formula; symmetry; case; theory; heat of formation [eV/atom]; lab value
La3Sb2P; P-3m1; no spin; r²SCAN+rVV10; -1.6; -
rhombohedral SrBiFeTiO6; R3; -; r²SCAN+U; -2.5; -
rhombohedral La6MoO12; R-3; -; r²SCAN+U; -3.5; -
orthorhombic Cd2ZnSe2S; Cmc21; -; HSEsol; -0.8; -
La2Sc2Ge2O; I4/mmm; -; r²SCAN+rVV10; -1.7; -
cubic Cu2HfGa; Fm-3m; -; r²SCAN+rVV10; -0.3; -
WZ InAs; -; -; HSE06+D3; -0.3; InAs (zincblende, F-43m): formation enthalpy = -57.7 kJ/mol (300 K)
KSrVO4; P212121; -; r2SCAN meta-GGA; -2.9; -
cubic PbSi53; F-43m; -; HSE06 hybrid DFT; 0.0; -
monoclinic Li3Mn3Ti2O10; C2/m; -; r²SCAN+U; -2.5; -
monoclinic RbAg3Te2; C2/m; -; r²SCAN+rVV10; -0.4; -
orthorhombic SrCaPb; Pnma; -; r2SCAN meta-GGA; -0.8; -
orthorhombic ErHgIn2; Cmcm; -; r²SCAN+rVV10; -0.5; -
orthorhombic LiYbBi; Pnma; -; r²SCAN+rVV10; -0.9; -
monoclinic Gd2MoO6; -; -; r²SCAN+U+rVV10; -3.1; -
rhombohedral La7Mo7O30; R-3; -; r²SCAN+rVV10; -2.9; -
monoclinic Ba5SrO6; C2/m; -; r²SCAN+rVV10; -2.9; -
orthorhombic Ni5IrIn3PbSn2; Pmm2; -; r2SCAN meta-GGA; -0.1; -
orthorhombic Mn11Ge8; Pnma; -; r2SCAN meta-GGA; -0.2; -
orthorhombic-I ZrO2; Pbca; -; r2SCAN meta-GGA; -3.7; ZrO2 (phase not stated): formation enthalpy = -1095 kJ/mol, or -3.782 eV/atom (298 K)
arsenolite (As4O6); Fd-3m; -; r²SCAN+rVV10; -1.3; formation enthalpy = -154 kcal/mol for As2O3 (octahedral, 291 K)
rhombohedral Ta12Al8CN3; R32; spin-unpolarized; r2SCAN meta-GGA; -0.7; -
Mg2Ti4O9; P-3c1; -; r2SCAN meta-GGA; -3.2; -
Ca3PbN; Pm-3m; -; r2SCAN meta-GGA; -0.9; -
monoclinic Ag8Mg3Ga4IrF28; Pm; -; HSEsol; -2.2; -
tetragonal Sc4GeSe3; I4/mmm; -; r2SCAN meta-GGA; -1.7; -
hexagonal Y4AlN3; P63/mmc; -; r²SCAN+rVV10; -1.6; -
monoclinic MgPdIn3; P21/c; -; r²SCAN+rVV10; -0.3; -
tetragonal Ti4MnBi2; I4/mcm; spin-unpolarized; r2SCAN meta-GGA; -0.3; -
Zr2Ta2C3; C2/m; -; r2SCAN meta-GGA; -0.9; -
monoclinic Cr2TiSe4; C2/m; -; r2SCAN meta-GGA; -1.0; -
hexagonal CsC2N3; P63/m; -; r2SCAN meta-GGA; -0.2; -